| compound | space group | system | functional | remark | result |
|---|---|---|---|---|---|
| monoclinic Fe$_{5}$Rh (100) surface | C2/m, no. 12 | film 17.2 angstroms in thickness | r2SCAN+rVV10 | - | work function Φ 3.80 eV |
| orthorhombic Ir$_{2}$Si (001) surface | Pnma, no. 62 | film 15.3 angstroms in thickness | r2SCAN+SOC | - | near-Fermi-level density of states (DOS, window half-width ≈ 0.2 eV) 0.536 states/eV per atom |
| monoclinic Ca$_{3}$MgB$_{16}$ | Pm, no. 6 | - | MACE-MPA-0 (machine-learned potential) | - | bulk modulus K 157 GPa |
| tetragonal Ir$_{2}$Rh$_{9}$Pt | P4/mmm, no. 123 | - | HSEsol | - | near-Fermi-level density of states (DOS, window half-width ≈ 0.4 eV) 0.917 states/eV per atom |
| In5PAs4 | I4/mmm | (110) surface, 11.2 Å film | DFT (r2SCAN) | - | work function Φ 4.73 eV |
| vacancy-ordered double perovskite potassium hexachlorotitanate | - | Ba incorporated on the K sublattice, 1 of 8 replaced | DFT (PBEsol) | - | net spin magnetization integrated over the cell 1 μB; largest on-site spin moment 0.221 μB |
| orthorhombic ZrTi$_{2}$Ni$_{4}$Ge$_{4}$ | Imm2, no. 44 | - | DFT (r2SCAN) | - | formation energy from the elements -0.65 eV per atom |
| hexagonal Pt$_{3}$Ag | P-6m2, no. 187 | neutral interstitial C atom, 36-atom cell, Pt-rich growth conditions | N12 | doubtful: it includes the strain energy of another functional's geometry | formation energy E$_{f}$ 1.03 eV |
| monoclinic Zr$_{2}$TaWC$_{4}$ | P2/m, no. 10 | neutral C-site vacancy (next to 1 Ta, 2 W and 3 Zr), periodic cell with 32 atoms | r2SCAN+SOC | - | near-Fermi-level density of states (DOS, window half-width ≈ 0.4 eV) 0.256 states/eV per atom |
| Ba2SrInO | P4/mmm | neutral In vacancy, 40-atom cell | DFT (PBEsol) | - | near-Fermi-level density of states (DOS, window half-width ≈ 0.4 eV) 0.599 states/eV per atom |
| monoclinic Ag$_{4}$In$_{5}$ (100) surface | C2/m, no. 12 | film 10.0 angstroms in thickness | hybrid DFT (HSE06) | - | theoretical E$_{gap}$ 0.00 eV |
| Sr2CaWN4 | Pmn21 | neutral Ca-on-W antisite, 32-atom cell | hybrid DFT (HSE06) | - | theoretical width of the largest electronic gap close to E$_{F}$ 1.290 eV; theoretical energy gap between occupied and unoccupied states 1.290 eV; net spin magnetization integrated over the cell 4 μB |
| orthorhombic SnSiN$_{2}$ | Ima2, no. 46 | - | PET-OMat-S (machine-learned potential) | - | average volume per atom 13.0 Å3/atom |
| monoclinic LaBiO$_{4}$ | C2/c, no. 15 | - | MACE-MPA-0 (machine-learned potential) | - | average volume per atom 15.3 Å3/atom |
| monoclinic ScZrFeSiGe | Cm, no. 8 | - | DFT (r2SCAN) | - | density ρ 5.942 g/cm³; average nearest-neighbor distance ⟨d$_{NN}$⟩ 2.472 Å; lattice constant a 9.928 Å; length of lattice vector b 3.940 Å; lattice parameter c 9.555 Å; lattice angle β of the conventional cell 118.9 deg |
| beta-TaNO | P2$_{1}$/c, no. 14 | Cu incorporated on the Ta sublattice, 1 of 8 replaced | N12 | - | net spin magnetization integrated over the cell 2 μB; largest on-site spin moment 0.491 μB |
| tetragonal Pt$_{2}$Ag$_{3}$ (110) surface | P4$_{2}$/m, no. 84 | film 8.9 angstroms in thickness | hybrid DFT (HSE06) | - | work function Φ 4.67 eV |
| orthorhombic NbPtSi | Pnma, no. 62 | Co incorporated on the Pt sublattice, with 25% cobalt | AM05 | - | near-Fermi-level density of states (DOS, window half-width ≈ 0.4 eV) 0.573 states/eV per atom |
| Zr2AlSi2 | Immm | (100) surface, 3.9 Å film | DFT (r2SCAN) | - | near-Fermi-level density of states (DOS, window half-width ≈ 0.2 eV) 0.729 states/eV per atom |
| orthorhombic Rb$_{2}$MgHF$_{3}$ (100) surface | Immm, no. 71 | film 6.1 angstroms in thickness | hybrid DFT (HSE06) | - | electron affinity 0.76 eV |
| hexagonal Pd$_{3}$Au$_{3}$Ga$_{2}$ | P-62m, no. 189 | Ni incorporated on the Pd sublattice, 1 of 9 replaced | hybrid DFT (HSE06) | - | ΔE$_{sub}$ 0.94 eV |
| monoclinic Ba$_{4}$Ga$_{8}$PSe$_{15}$ | P2, no. 3 | - | r2SCAN+D3(BJ)-ATM | - | largest on-site spin moment 0.453 μB |
| orthorhombic MgTeMoO$_{6}$ | P2$_{1}$2$_{1}$2, no. 18 | two-dimensional crystal, 1-layer-thick film | EV93 | - | m$_{e}$* 1.21 m_0 |
| tetragonal MnFeAl (100) surface | P4/nmm, no. 129 | film 4.2 angstroms in thickness | PBEsol+SOC | - | work function Φ 3.92 eV |
| tetragonal ScTiAg$_{4}$ | P4/mmm, no. 123 | Pt incorporated on the Ag sublattice (next to 5 Ag, 4 Sc and 1 Ti), 1 of 16 replaced | HISS | - | near-Fermi-level density of states (DOS, window half-width ≈ 0.4 eV) 0.294 states/eV per atom; spin polarization near the Fermi level -4.32 %; net spin magnetization integrated over the cell 3.754 μB; largest on-site spin moment 1.052 μB |
| monoclinic Pt$_{4}$S$_{2}$Se$_{3}$Te$_{3}$ | Pm, no. 6 | neutral Se-on-Te antisite defect (site 3 of 3), 24-atom simulation cell, with respect to the elemental phases | PET-MAD-S 1.6 (machine-learned potential) | doubtful: it relaxed to a cell whose proportions differ from the given one's by over 8% | formation energy E$_{f}$ -0.04 eV |
| IrCo4 | I4/m | - | PBEsol+SOC | - | near-Fermi-level density of states (DOS, window half-width ≈ 0.2 eV) 1.561 states/eV per atom; largest on-site spin moment 1.565 μB; maximum on-site orbital magnetic moment (absolute value) 0.099 μB |
| monoclinic NbW$_{3}$S$_{3}$Se$_{5}$ | Pm, no. 6 | - | optB88-vdW | - | near-Fermi-level density of states (DOS, window half-width ≈ 0.4 eV) 0.263 states/eV per atom |
| trigonal ZrNbMoN$_{3}$ | P-3m1, no. 164 | neutral interstitial H atom, 48-atom simulation cell, with respect to the elemental phases | r2SCAN+SOC | doubtful: it includes the strain energy of another functional's geometry | formation energy E$_{f}$ 0.38 eV |
| monoclinic Ti$_{8}$Al$_{3}$ | C2/m, no. 12 | Ga incorporated on the Al sublattice (next to 12 Ti), 1 of 9 replaced | r2SCAN+D3(BJ)-ATM | - | near-Fermi-level density of states (DOS, window half-width ≈ 0.4 eV) 0.966 states/eV per atom |
| MgLaPd | P-62m | - | PET-MAD-S 1.6 (machine-learned potential) | - | formation energy from the elements -0.68 eV per atom |
| Ba2Ti5O9 | P4/mmm | neutral O vacancy (site 3 of 4), 32-atom cell, from the pure elements | SevenNet-l3i5 (machine-learned potential) | - | formation energy E$_{f}$ 5.34 eV |